We ran PBEsol on (La, Na) co-doped SrTiO3 perovskite (1 La and 1 Na on Sr sites per 8 f.u.) (lowest-energy configuration found, zero stress, space group C2, pseudocubic axes a ≤ b ≤ c, single-domain response at 0 K and constant strain) (remark: the same calculation in r2SCAN+rVV10 missed its lab check; a very soft mode makes the permittivity uncertain along one axis; functionals disagree over twofold along one direction; functionals disagree on whether it's polar; the cell is polar, so this may be a frozen ferroelectric's response; omits the quantum motion that keeps real SrTiO3 non-polar) and found that its smallest eigenvalue of the static dielectric tensor is 225, its principal static dielectric constant ε2 (ε1 ≤ ε2 ≤ ε3) is 378 and its static relative permittivity εr (maximum principal value) is 1100.
When the reaction Ti(N(CH3)2)Cp(NH)* → Ti(HN(CH3)2)CpN* on N/Ti-terminated TiN(100) is calculated with optB88-vdW//rev-vdW-DF2 (remark: the same calculation in rev-vdW-DF2 missed its lab check; further bonds break past the saddle), the forward barrier Ea,fwd, referenced to the adsorbed reactant is 2.40 eV.
When the reaction H2* + F* → HF* + H* on Ru(0001) precovered with 5.9 I per nm² (surface cell area 1.02 nm²) is calculated with harmonic transition-state theory on rev-vdW-DF2 (remark: this method missed its lab check on clean surfaces' barriers; the barrier may be too high, as the path starts above the reactants' lowest state), the log10 k_fwd (s⁻¹ per site, unit coverages) at 200 °C is 2.6, the log10 k_fwd (s⁻¹ per site, unit coverages) at 300 °C is 4.2, the log10 k_fwd (s⁻¹ per site, unit coverages) at 400 °C is 5.4 and the common logarithm of the rate constant of the back reaction in s⁻¹ per site, at 300 °C and unit coverages is 6.9.
When BH2OH adsorbed on Mo(111) is calculated with optB88-vdW//rev-vdW-DF2 (remark: the same calculation in rev-vdW-DF2 missed its lab check on binding energies), the harmonic Gibbs free energy of adsorption at 10 Pa and 200 °C is -0.53 eV, the harmonic Gibbs free energy of adsorption at 10 Pa and 300 °C is -0.27 eV and the harmonic Gibbs free energy of adsorption at 10 Pa and 400 °C is -0.01 eV.